Calculated properties

DFT (PBEsol) predicts that the Cd4CaSrSb4(010) surface [#12] (4.7 Å film) has an EA of 3.26 eV.
DFT (LDA) predicts that the SnSi2CGe2(100) surface [#44] (3.8 Å film) has a valence band maximum below the vacuum level of 5.15 eV.
r²SCAN+D3(BJ) gives a sheet of H4CdZnO4 [P2/m] (2 layers) a valence band maximum below the vacuum level of 4.26 eV.
DFT (PBE) predicts that Zn2CdMgO4 [#25] (under -3% of biaxial strain in the (100) plane ({100} on the underlying tetragonal axes)) has a calculated max. energy gap near EF of 0.881 eV and a calculated E_LUMO − E_HOMO of 0.881 eV.
PET-MAD-S 1.6 (machine-learned potential) gives the (001) facet of Au (gold) [#229] (5.0 Å film) a specific surface energy of 1.25 J/m². Experimentally, Au (fcc, Fm-3m) has a mean surface energy of 1.4 J/m².
DFT (LDA) gives the orthorhombic CoMnSi(100) surface (8.6 Å film) a N(E) within ~0.2 eV of EF of 0.811 states/eV per atom, an electron spin polarization in an energy window around EF of -20.66 % and a highest spin magnetic moment among all atomic sites of 3.680 μ_B.
DFT (PBE) predicts that the (110) surface of AgGaTe2 [I-42d] (8.9 Å film) has a valence band maximum below the vacuum level of 5.12 eV.
DFT (PBE) gives a substitutional Br impurity at the I site (Br(I)) in a sheet of YCI (1 in 8) an energy of substitution of -0.60 eV.
DFT (PBE) predicts that neutral antisite Cu on the Hg sublattice (Cu(Hg)) in stannite HgCu2SiTe4 (32-atom cell, from the pure elements) has a defect formation enthalpy ΔHf of 0.29 eV.
HSE03 predicts that the (111) facet of C (carbon) [#227] (10.3 Å film, hydrogen-capped) has a calculated smallest direct gap of 3.325 eV. Experimentally, bulk C (diamond, Fd-3m) has a smallest direct gap of 7.3 eV (298 K).
B3LYP gives MoCrO6 [#103] a calculated band-gap energy of 1.08 eV.
MACE-MPA-0 (machine-learned potential) gives Ir2CoPdSi8 [#65] a modulus of rigidity (Hill average) of 29.34 GPa, a Young's modulus (Voigt–Reuss–Hill average) of 83.17 GPa, a maximum phonon frequency at Γ (simulation cell) of 354.5 cm⁻¹ and a mixing energy relative to PdCo3Si8 and PdIr3Si8 in the Cmmm structure of 7.157 meV per atom.
DFT (PBEsol) predicts that the Al6Pt2NiRu3(010) surface [#65] (6.4 Å film) has a specific surface energy of 1.97 J/m².
PBE+D3 gives ordered MgCl0.5Br1.5 [#10] an average electron effective mass of 0.30 m0.
DFT (LDA) gives Ca2N (calcium subnitride) [#166] a N(E) within ~0.2 eV of EF of 0.305 states/eV per atom and a ⟨vF⟩ of 4.518 10⁵ m/s.
DFT (LDA) predicts that a substitutional W impurity at the I site (W(I)) in LiIO3 (lithium iodate) [#143] (1 in 6) has a total magnetic moment per cell of 0.966 μ_B and a highest spin magnetic moment among all atomic sites of 0.147 μ_B.